Task: estimate the r2SCAN meta-GGA result for Mo2Co3Si [P63/mmc].
Answer: magnitude of the Co quadrupole coupling constant 39.4 MHz, highest nuclear quadrupole resonance frequency of cobalt 8.43 MHz, silicon electric field gradient (Vzz) -2.62 ×10²¹ V/m² and quadrupole asymmetry parameter for silicon 0.16

Task: estimate the r2SCAN meta-GGA result for the Sr-Ca-Pd-Pt compound SrCa2Pd2Pt7 [R-3m].
Answer: magnitude of the Ca quadrupole coupling constant 0.334 MHz, highest nuclear quadrupole resonance frequency of calcium 0.072 MHz, palladium electric field gradient (Vzz) -7.05 ×10²¹ V/m², quadrupole asymmetry parameter for palladium 0.00, magnitude of the Pd quadrupole coupling constant 112 MHz and highest nuclear quadrupole resonance frequency of palladium 33.7 MHz

Q: What does r2SCAN meta-GGA give for SrCu4Si2 (strontium copper silicide) [I4/mcm]?
A: The magnitude of the Cu quadrupole coupling constant is 13.1 MHz, the highest nuclear quadrupole resonance frequency of copper is 6.55 MHz, the silicon electric field gradient (Vzz) is -2.58 ×10²¹ V/m² and the quadrupole asymmetry parameter for silicon is 0.77.

Task: estimate the r²SCAN+U result for Sr2TiTaO6 [P-1].
Answer: magnitude of the Ti quadrupole coupling constant 35.3 MHz, highest nuclear quadrupole resonance frequency of titanium 7.50 MHz, tantalum electric field gradient (Vzz) 6.28 ×10²¹ V/m², quadrupole asymmetry parameter for tantalum 0.47, magnitude of the Ta quadrupole coupling constant 482 MHz and highest nuclear quadrupole resonance frequency of tantalum 101 MHz

Q: What does r²SCAN+rVV10 give for CsLiUTe3 (cesium lithium uranium telluride) [Cmcm]?
A: The magnitude of the Li quadrupole coupling constant is 0.039 MHz and the highest nuclear quadrupole resonance frequency of lithium is 0.022 MHz.

Task: estimate the r2SCAN meta-GGA result for the Ba-Cu-In compound BaCuIn3 [I4mm].
Answer: magnitude of the Cu quadrupole coupling constant 3.48 MHz and highest nuclear quadrupole resonance frequency of copper 1.74 MHz

Task: estimate the r2SCAN meta-GGA result for NbCoSi (niobium cobalt silicide) [Pnma].
Answer: magnitude of the Co quadrupole coupling constant 23.4 MHz, highest nuclear quadrupole resonance frequency of cobalt 5.02 MHz, silicon electric field gradient (Vzz) 1.19 ×10²¹ V/m² and quadrupole asymmetry parameter for silicon 0.69

Q: What does r²SCAN+rVV10 give for BaIn2PaCl8 (barium indium protactinium chloride) [Pmmm]?
A: The magnitude of the In quadrupole coupling constant is 54.2 MHz and the highest nuclear quadrupole resonance frequency of indium is 8.98 MHz.

Task: estimate the r²SCAN+rVV10 result for BaBi2O4 (barium bismuth oxide) [R-3m].
Answer: magnitude of the Bi quadrupole coupling constant 795 MHz and highest nuclear quadrupole resonance frequency of bismuth 132 MHz

Q: What does r2SCAN meta-GGA give for Ba2Ag3AlGe4 (barium silver aluminum germanide) [P-4m2]?
A: The magnitude of the Al quadrupole coupling constant is 3.39 MHz and the highest nuclear quadrupole resonance frequency of aluminum is 1.02 MHz.

Task: estimate the r2SCAN meta-GGA result for Cr2Sr2OSe2F2 [I4/mmm].
Answer: magnitude of the Cr quadrupole coupling constant 17.5 MHz, highest nuclear quadrupole resonance frequency of chromium 8.89 MHz, oxygen electric field gradient (Vzz) -6.33 ×10²¹ V/m², quadrupole asymmetry parameter for oxygen 0.00, magnitude of the O quadrupole coupling constant 3.92 MHz and highest nuclear quadrupole resonance frequency of oxygen 1.17 MHz

Task: estimate the r2SCAN meta-GGA result for the La-Rh-Zn-Sn compound La2Rh5Zn2Sn [P4/mbm].
Answer: magnitude of the Zn quadrupole coupling constant 18.2 MHz, highest nuclear quadrupole resonance frequency of zinc 5.29 MHz, tin electric field gradient (Vzz) 4.42 ×10²¹ V/m² and quadrupole asymmetry parameter for tin 0.00

Task: estimate the r²SCAN+rVV10 result for C10H8F3NO [P-1].
Answer: magnitude of the N quadrupole coupling constant 3.63 MHz and highest nuclear quadrupole resonance frequency of nitrogen 2.77 MHz

Q: What does r2SCAN meta-GGA give for MnPd5Ga [P4/mmm]?
A: The magnitude of the Ga quadrupole coupling constant is 6.47 MHz and the highest nuclear quadrupole resonance frequency of gallium is 3.24 MHz.

Q: What does r²SCAN+rVV10 give for C6H6CoNO3P [P-1]?
A: The magnitude of the Co quadrupole coupling constant is 73.4 MHz, the highest nuclear quadrupole resonance frequency of cobalt is 15.6 MHz, the phosphorus electric field gradient (Vzz) is 0.73 ×10²¹ V/m² and the quadrupole asymmetry parameter for phosphorus is 0.96.

Q: What does r2SCAN meta-GGA give for La4ZnAl2 [R-3m]?
A: The magnitude of the Al quadrupole coupling constant is 0.158 MHz and the highest nuclear quadrupole resonance frequency of aluminum is 0.047 MHz.